Q: What does a dielectric-dependent hybrid + SOC give for the KTa0.25Nb0.75O3/KNb0.75Sb0.25O3 heterojunction, coherently strained to (001)-oriented SrZr0.5Ti0.5O3 (remark: this method failed a lab check: barrier for electrons)?
A: The electron barrier from the first layer into the second is 0.011 eV.

Task: estimate the r2SCAN+rVV10 result for WSi2(110) on top of MgPd(111).
Answer: work of separation 3.37 J/m², shortest distance across 2.39 Å and contact potential -0.15 eV

Q: What does r2SCAN+rVV10 with HSE06 band edges give for P63/mmc Ti(10-11) on C2/c Ta2O5(110) (remark: this method failed a lab check: a barrier's change between two metals on one substrate)?
A: The electron barrier is 0.55 eV and the hole barrier is 4.14 eV.

Q: What does r2SCAN+rVV10 give for body-centered cubic W(100) on top of BaMoO3(100)?
A: The work of separation is 3.71 J/m², the shortest distance across is 2.06 Å and the contact potential is 1.21 eV.